Computed values

1. amorphous 57.3Ta2O5·38.7SiO2·4Al2O3: r²SCAN+rVV10 (remark: a learned potential made the glass) mass density 5.953 g/cm^3, E-modulus 77.0 GPa, average cation coordination number 5.08, average bond length d_avg 1.876 Å, formation energy -3.00 eV per atom
2. amorphous Ti51Nb49 oxide: r²SCAN+rVV10 (remark: a learned potential made the glass) mass density 4.210 g/cm^3, E-modulus 91.7 GPa, average cation coordination number 5.59, average bond length d_avg 1.949 Å, formation energy -3.05 eV per atom
3. amorphous 49.3Y2O3·50.7ZrO2: r²SCAN+rVV10 (remark: a learned potential made the glass) mass density 5.305 g/cm^3, E-modulus 121 GPa, average cation coordination number 6.35, average bond length d_avg 2.236 Å, formation energy -3.79 eV per atom
4. a-Ge31Sb34Te35: r²SCAN+rVV10 (remark: a learned potential made the glass) mass density 5.766 g/cm^3, E-modulus 32.1 GPa, mean coordination number 3.04, average bond length d_avg 2.740 Å, formation energy 0.0832 eV per atom
5. a-Hf0.57Al0.43O0.714N0.714: r²SCAN+rVV10 (remark: a learned potential made the glass) mass density 7.477 g/cm^3, E-modulus 161 GPa, average cation coordination number 5.07, average bond length d_avg 2.027 Å, formation energy -2.48 eV per atom
6. Fe67Y21Co12 metallic glass: r²SCAN (remark: a learned potential made the glass) mass density 6.566 g/cm^3, mean coordination number 12.1, average bond length d_avg 2.778 Å, formation energy 0.0865 eV per atom
7. amorphous 92HfO2·8TeO2: r²SCAN+rVV10 (remark: a learned potential made the glass) mass density 9.141 g/cm^3, E-modulus 133 GPa, average cation coordination number 6.34, average bond length d_avg 2.107 Å, formation energy -3.51 eV per atom
8. amorphous 62.4SnO2·30.1GeO2·7.5In2O3: r²SCAN+rVV10 (remark: a learned potential made the glass) mass density 6.002 g/cm^3, E-modulus 106 GPa, average cation coordination number 5.49, average bond length d_avg 2.018 Å, formation energy -1.73 eV per atom
9. amorphous 41.9Al2O3·52.9SiO2·5.1P2O5: r²SCAN+rVV10 (remark: a learned potential made the glass) mass density 2.608 g/cm^3, E-modulus 91.9 GPa, average cation coordination number 4.16, average bond length d_avg 1.711 Å, formation energy -3.02 eV per atom
10. amorphous 86.9In2O3·13.1HfO2: r²SCAN+rVV10 (remark: a learned potential made the glass) mass density 7.128 g/cm^3, E-modulus 115 GPa, average cation coordination number 5.65, average bond length d_avg 2.159 Å, formation energy -1.94 eV per atom
11. amorphous 51.2SnO2·19Ga2O3·21.4ZnO·8.3GeO2: r²SCAN+rVV10 (remark: a learned potential made the glass) mass density 5.953 g/cm^3, E-modulus 124 GPa, average cation coordination number 5.12, average bond length d_avg 1.990 Å, formation energy -1.80 eV per atom
12. a-In12Ge43Te22Se23: r²SCAN+rVV10 (remark: a learned potential made the glass) mass density 5.316 g/cm^3, E-modulus 34.0 GPa, mean coordination number 3.24, average bond length d_avg 2.622 Å, formation energy -0.101 eV per atom
13. a-Si23As18Te18Se41: r²SCAN+rVV10 (remark: a learned potential made the glass) mass density 3.969 g/cm^3, E-modulus 15.4 GPa, mean coordination number 2.65, average bond length d_avg 2.406 Å, formation energy -0.186 eV per atom
14. amorphous 74.9HfO2·11.7Ta2O5·13.4SiO2: r²SCAN+rVV10 (remark: a learned potential made the glass) mass density 8.071 g/cm^3, E-modulus 125 GPa, average cation coordination number 5.86, average bond length d_avg 2.037 Å, formation energy -3.45 eV per atom
15. Fe65Ni14B21 metallic glass: r²SCAN (remark: a learned potential made the glass) mass density 7.487 g/cm^3, mean coordination number 12.1, average bond length d_avg 2.451 Å, formation energy 0.0118 eV per atom
16. a-Ga8Se92: r²SCAN+rVV10 (remark: a learned potential made the glass) mass density 4.280 g/cm^3, E-modulus 14.4 GPa, mean coordination number 2.21, average bond length d_avg 2.375 Å, formation energy -0.0343 eV per atom
17. W78Si22 metallic glass: r²SCAN (remark: a learned potential made the glass) mass density 16.00 g/cm^3, mean coordination number 12.5, average bond length d_avg 2.817 Å, formation energy 0.213 eV per atom
18. amorphous 55.7ZrO2·30.7HfO2·13.6La2O3: r²SCAN+rVV10 (remark: a learned potential made the glass) mass density 6.792 g/cm^3, E-modulus 122 GPa, average cation coordination number 6.70, average bond length d_avg 2.230 Å, formation energy -3.73 eV per atom
19. a-Ge27As27Se20S26: r²SCAN+rVV10 (remark: a learned potential made the glass) mass density 4.001 g/cm^3, E-modulus 24.8 GPa, mean coordination number 2.80, average bond length d_avg 2.374 Å, formation energy -0.116 eV per atom
20. amorphous 30.5Al2O3·58.2HfO2·7.8Sc2O3·3.5Ta2O5: r²SCAN+rVV10 (remark: a learned potential made the glass) mass density 6.561 g/cm^3, E-modulus 150 GPa, average cation coordination number 5.60, average bond length d_avg 1.995 Å, formation energy -3.48 eV per atom
21. amorphous 40.4In2O3·38.2SnO2·14.7SiO2·6.6Al2O3: r²SCAN+rVV10 (remark: a learned potential made the glass) mass density 6.112 g/cm^3, E-modulus 113 GPa, average cation coordination number 5.42, average bond length d_avg 2.065 Å, formation energy -2.03 eV per atom
22. amorphous 37.9Ta2O5·40HfO2·22.1ZrO2: r²SCAN+rVV10 (remark: a learned potential made the glass) mass density 7.930 g/cm^3, E-modulus 115 GPa, average cation coordination number 6.04, average bond length d_avg 2.037 Å, formation energy -3.31 eV per atom
23. amorphous 74.3ZrO2·9.3Al2O3·16.4HfO2: r²SCAN+rVV10 (remark: a learned potential made the glass) mass density 5.893 g/cm^3, E-modulus 146 GPa, average cation coordination number 6.31, average bond length d_avg 2.090 Å, formation energy -3.61 eV per atom
24. a-Si0.64Mg0.36O0.769N0.58: r²SCAN+rVV10 (remark: a learned potential made the glass) mass density 2.864 g/cm^3, E-modulus 147 GPa, average cation coordination number 4.27, average bond length d_avg 1.852 Å, formation energy -2.14 eV per atom